DFT results

With RPBE//rev-vdW-DF2, we obtain for Al(CH3)3* on Al-terminated Al3Ti(110) precovered by CH3CH(CH3)O* at 3.6 nm⁻² (slab area 1.4 × 10⁻¹⁴ cm² per cell) (remark: a rough estimate, and no saddle) an energy required to push the molecule through the adsorbed layer, relative to the gas of 2.33 eV.